Crystal; System; Functional; Remark; Result
wurtzite Al0.75Sc0.25N with Mg on 4.17% of the cation sites and O on 4.17% of the anion sites; stress-free, one quasi-random Al34Sc12Mg2N46O2 cell, lowest unconstrained path found for polarization reversal in 48 formula units; PBEsol; not checked against measurements; polarization switching barrier 68.7 meV per formula unit
HfO₂ (polar orthorhombic Pca2₁) doped with Mg on 3.12% of the cation sublattice and charge-balanced by vacancies on 1.56% of O sites; (001) film, 0% biaxial strain, Hf₃₁MgO₆₃ SQS cell, homogeneous polarization switching with polar and spacer layers interchanged; LDA; not checked against measurements; "polarization switching barrier 58.5 meV per formula unit; energy offset of the reversed-polarization state from the starting state, without dopant migration 20.2 meV per formula unit; spontaneous polarization Ps (half the switched charge along c) 53.7 μC cm⁻²"
polar orthorhombic (Pca21) Hf0.5Zr0.5O2 with B on 12.5% of the cation sites and compensating vacancies on 3.12% of the O sites; stress-free, one quasi-random Hf14Zr14B4O62 cell, uniform polarization reversal through the tetragonal structure; LDA; "not checked against measurements; the tetragonal structure is no minimum here, so the path may pass by others"; "polarization switching barrier 93.9 meV per formula unit; energy offset of the reversed-polarization state from the starting state, without dopant migration 14.1 meV per formula unit; spontaneous polarization Ps (half the switched charge along c) 41.7 μC cm⁻²"
wurtzite GaN with Ca on 4.17% of the cation sites and Si on 4.17% of the cation sites; stress-free, one quasi-random Ga44Ca2Si2N48 cell, lowest unconstrained path found for polarization reversal in 48 formula units; PBEsol; not checked against measurements; polarization switching barrier 103.7 meV per formula unit
polar orthorhombic (Pca21) ZrO2 with Fe on 18.8% of the cation sites and compensating vacancies on 4.69% of the O sites; stress-free, one quasi-random Zr26Fe6O61 cell, uniform polarization reversal with oxygen crossing the cation planes, through Pbcm; r2SCAN; "not checked against measurements; includes an atom's hop to another site"; "polarization switching barrier 130.2 meV per formula unit; energy offset of the reversed-polarization state from the starting state, without dopant migration -1.7 meV per formula unit; spontaneous polarization Ps (half the switched charge along c) 78.4 μC cm⁻²"
Te-alloyed polar Pca2₁ ZrO₂ with Te on 12.5% of cation sites; fully relaxed, one Zr₂₈Te₄O₆₄ SQS, lowest unconstrained polarization switching pathway found for 32 f.u.; LDA; not checked against measurements; polarization switching barrier 54.3 meV per formula unit
Gd,Sc-codoped polar orthorhombic (Pca2_1) ZrO₂ with Gd on 3.12% and Sc on 3.12% of the cation sites and compensating vacancies on 1.56% of the O sites; 0 GPa, one Zr₃₀GdScO₆₃ quasirandom supercell, spatially uniform +P to −P switching, tetragonal pathway; r2SCAN; not checked against measurements; "polarization switching barrier 31.8 meV per formula unit; energy offset of the reversed-polarization state from the starting state, without dopant migration 9.3 meV per formula unit; spontaneous polarization Ps (half the switched charge along c) 47.3 μC cm⁻²"
ZrO₂ (polar orthorhombic Pca2₁) doped with Ca on 3.12% of the cation sublattice and charge-balanced by vacancies on 1.56% of O sites; (001) film, -2% biaxial strain, Zr₃₁CaO₆₃ SQS cell, homogeneous polarization switching with polar and spacer layers interchanged; r2SCAN; not checked against measurements; "polarization switching barrier 45.5 meV per formula unit; energy offset of the reversed-polarization state from the starting state, without dopant migration 23.4 meV per formula unit; spontaneous polarization Ps (half the switched charge along c) 53.7 μC cm⁻²"
Ce-doped o-HfO₂ (Pca2₁) at 12.5% cation substitution with clustered dopants; stress-free conditions, Hf₂₈Ce₄O₆₄ computational cell, 32 formula units reversing polarization by the lowest-barrier unconstrained path located; HSE06 on r2SCAN+rVV10 geometries; "not checked against measurements; its saddle is one of uniform reversal"; polarization switching barrier 52.0 meV per formula unit
HfO₂ (polar orthorhombic Pca2₁) doped with Ba on 3.12% of the cation sublattice and charge-balanced by vacancies on 1.56% of O sites; (111) film, -1% biaxial strain, Hf₃₁BaO₆₃ SQS cell, homogeneous polarization switching with polar and spacer layers interchanged; HSE06 on r2SCAN+rVV10 geometries; "not checked against measurements; the saddle didn't fully converge; the band's highest image may be no saddle"; polarization switching barrier 66.8 meV per formula unit
Ce-alloyed polar Pca2₁ Hf₀.₅Zr₀.₅O₂ with Ce on 6.25% of cation sites; (111) film, 0% biaxial strain, Hf₁₅Zr₁₅Ce₂O₆₄ SQS cell, homogeneous polarization switching via the tetragonal phase; PBEsol; not checked against measurements; "polarization switching barrier 48.1 meV per formula unit; energy offset of the reversed-polarization state from the starting state, without dopant migration 2.8 meV per formula unit; spontaneous polarization Ps (half the switched charge along c) 51.8 μC cm⁻²"
polar orthorhombic (Pca21) ZrO2 with Al on 3.12% of the cation sites, Ga on 3.12% of the cation sites and compensating vacancies on 1.56% of the O sites; stress-free, one quasi-random Zr30AlGaO63 cell, uniform polarization reversal with the polar and spacer layers swapping roles; PBEsol; not checked against measurements; "polarization switching barrier 28.5 meV per formula unit; energy offset of the reversed-polarization state from the starting state, without dopant migration 24.7 meV per formula unit; spontaneous polarization Ps (half the switched charge along c) 42.5 μC cm⁻²"
Ti-alloyed polar Pca2₁ HfO₂ with Ti on 18.8% of cation sites; stress-free, one Hf₂₆Ti₆O₆₄ SQS, homogeneous ferroelectric reversal, oxygen shifting across the cation planes via the Pbcm phase; HSE06 on r2SCAN+rVV10 geometries; not checked against measurements; polarization switching barrier 145.1 meV per formula unit
ZrO₂ (polar orthorhombic Pca2₁) doped with Sc on 6.25% of the cation sublattice and charge-balanced by vacancies on 1.56% of O sites; (001) film, -3% biaxial strain, Zr₃₀Sc₂O₆₃ SQS cell, homogeneous polarization switching via the tetragonal phase; LDA; not checked against measurements; "polarization switching barrier 22.9 meV per formula unit; energy offset of the reversed-polarization state from the starting state, without dopant migration 5.1 meV per formula unit; spontaneous polarization Ps (half the switched charge along c) 59.3 μC cm⁻²"
wurtzite-structure Al₀.₇₅Sc₀.₂₅N with 16.7% of its cation sites occupied by La; (0001) thin film, in-plane biaxial strain -1%, one Al₂₈Sc₁₂La₈N₄₈ quasirandom supercell, homogeneous ferroelectric switching along the path through the planar h-BN-like configuration; PBEsol; not checked against measurements; "polarization switching barrier 316.4 meV per formula unit; energy offset of the reversed-polarization state from the starting state, without dopant migration -6.9 meV per formula unit; spontaneous polarization Ps (half the switched charge along c) 108.1 μC cm⁻²"
wurtzite Al0.67Sc0.33N with B on 16.7% of the cation sites; (0001) film at -3% biaxial strain, one quasi-random Al24Sc16B8N48 cell, uniform polarization reversal through the layered hexagonal structure; PBEsol; not checked against measurements; "polarization switching barrier 270.5 meV per formula unit; energy offset of the reversed-polarization state from the starting state, without dopant migration 15.4 meV per formula unit"
polar orthorhombic (Pca21) Hf₀.₅Zr₀.₅O₂ with In on 6.25% of the cation sites and Ta on 6.25% of the cation sites; 0 GPa, one Hf₁₄Zr₁₄In₂Ta₂O₆₄ quasirandom supercell, spatially uniform +P to −P switching, tetragonal pathway; r2SCAN; not checked against measurements; "polarization switching barrier 57.8 meV per formula unit; energy offset of the reversed-polarization state from the starting state, without dopant migration -1.8 meV per formula unit; spontaneous polarization Ps (half the switched charge along c) 51.4 μC cm⁻²"
wurtzite-structure GaN with 41.7% of its cation sites occupied by Sc; (0001) thin film, in-plane biaxial strain -3%, one Ga₂₈Sc₂₀N₄₈ quasirandom supercell, homogeneous ferroelectric switching along the path through the planar h-BN-like configuration; r2SCAN; not checked against measurements; "polarization switching barrier 459.2 meV per formula unit; energy offset of the reversed-polarization state from the starting state, without dopant migration -1.2 meV per formula unit"
ZrO₂ (polar orthorhombic Pca2₁) doped with Al on 6.25% of the cation sublattice and charge-balanced by vacancies on 1.56% of O sites; zero stress, single Zr₃₀Al₂O₆₃ SQS cell, homogeneous polarization switching with polar and spacer layers interchanged; r2SCAN; not checked against measurements; "polarization switching barrier 24.7 meV per formula unit; energy offset of the reversed-polarization state from the starting state, without dopant migration 21.4 meV per formula unit; spontaneous polarization Ps (half the switched charge along c) 36.8 μC cm⁻²"
polar orthorhombic (Pca21) Hf0.5Zr0.5O2 with Mg on 3.12% of the cation sites and compensating vacancies on 1.56% of the O sites; (111) film at +1% biaxial strain, one quasi-random Zr16Hf15MgO63 cell, uniform polarization reversal with oxygen crossing the cation planes, through Pbcm; HSE06 on r2SCAN+rVV10 geometries; not checked against measurements; polarization switching barrier 176.0 meV per formula unit
Ti-alloyed polar Pca2₁ ZrO₂ with Ti on 3.12% of cation sites; 0 GPa, one Zr₃₁TiO₆₄ quasirandom supercell, spatially uniform +P to −P switching, tetragonal pathway; LDA; not checked against measurements; "polarization switching barrier 36.8 meV per formula unit; energy offset of the reversed-polarization state from the starting state, without dopant migration 0.1 meV per formula unit; spontaneous polarization Ps (half the switched charge along c) 56.6 μC cm⁻²"
noncentrosymmetric orthorhombic Pca2₁ polymorph of ZrO₂; (001) film, equibiaxial strain +1%, lowest known unconstrained path from this search for polarization switching in 32 f.u.; LDA; not checked against measurements; polarization switching barrier 33.9 meV per formula unit
HfO₂ in the polar orthorhombic Pca2_1 structure doped with Sn at 6.25% of cation sites and containing uncompensated O vacancies at 3.12% of O sites; 0 GPa, one Hf₃₀Sn₂O₆₂ quasirandom supercell, spatially uniform +P to −P switching, tetragonal pathway; HSE06 on r2SCAN+rVV10 geometries; "not checked against measurements; the tetragonal structure is distorted"; polarization switching barrier 72.7 meV per formula unit
polar orthorhombic (Pca21) Hf0.5Zr0.5O2 with Y on 6.25% of the cation sites, Ga on 6.25% of the cation sites and compensating vacancies on 3.12% of the O sites; stress-free, one quasi-random Hf14Zr14Y2Ga2O62 cell, uniform polarization reversal with the polar and spacer layers swapping roles; r2SCAN; "not checked against measurements; the band's highest image may be no saddle"; polarization switching barrier 41.7 meV per formula unit
polar orthorhombic (Pca21) HfO2 with Sn on 3.12% of the cation sites; stress-free, one quasi-random Hf31SnO64 cell, uniform polarization reversal with oxygen crossing the cation planes, through Pbcm; LDA; not checked against measurements; "polarization switching barrier 165.4 meV per formula unit; energy offset of the reversed-polarization state from the starting state, without dopant migration 0.1 meV per formula unit; spontaneous polarization Ps (half the switched charge along c) 68.0 μC cm⁻²"
polar orthorhombic (Pca21) Hf0.5Zr0.5O2 with Ta on 3.12% of the cation sites and N on 1.56% of the anion sites; stress-free, one quasi-random Zr16Hf15TaO63N cell, lowest unconstrained path found for polarization reversal in 32 formula units; r2SCAN+rVV10; not checked against measurements; polarization switching barrier 55.7 meV per formula unit
Ti-alloyed polar Pca2₁ ZrO₂ with Ti on 18.8% of cation sites; fully relaxed, one Zr₂₆Ti₆O₆₄ SQS, lowest unconstrained polarization switching pathway found for 32 f.u.; HSE06 on r2SCAN+rVV10 geometries; "not checked against measurements; the saddle is unconfirmed; may be too low"; polarization switching barrier 8.8 meV per formula unit
Zn and Ti co-doped wurtzite AlN (8.33% and 8.33% of cation sites, respectively); fully relaxed, one Al₄₀Zn₄Ti₄N₄₈ SQS, lowest unconstrained polarization switching pathway found for 48 f.u.; r2SCAN; not checked against measurements; polarization switching barrier 77.5 meV per formula unit
polar orthorhombic (Pca21) ZrO2 with Al on 6.25% of the cation sites, compensating vacancies on 1.56% of the O sites and uncompensated vacancies on 1.56% of the O sites; stress-free, one quasi-random Zr30Al2O62 cell, uniform polarization reversal with oxygen crossing the cation planes, through Pbcm; PBEsol; not checked against measurements; "polarization switching barrier 127.3 meV per formula unit; energy offset of the reversed-polarization state from the starting state, without dopant migration 32.2 meV per formula unit; spontaneous polarization Ps (half the switched charge along c) 70.3 μC cm⁻²"
wurtzite-structure Al₀.₇₅Sc₀.₂₅N with 8.33% of its cation sites occupied by Ga; (0001) film, in-plane biaxial strain +2%, a single quasi-random Al₃₂Sc₁₂Ga₄N₄₈ configuration, best (lowest) unconstrained path found for reversing P in 48 f.u.; r2SCAN; not checked against measurements; polarization switching barrier 59.7 meV per formula unit
wurtzite AlN with La on 16.7% of the cation sites, with the dopants filling whole columns along c; stress-free, Al40La8N48 cell, lowest unconstrained path found for polarization reversal in 48 formula units; LDA; not checked against measurements; polarization switching barrier 86.2 meV per formula unit
wurtzite-structure GaN with 8.33% of its cation sites occupied by Dy; fully relaxed, one Ga₄₄Dy₄N₄₈ SQS, lowest unconstrained polarization switching pathway found for 48 f.u.; PBEsol; not checked against measurements; polarization switching barrier 95.9 meV per formula unit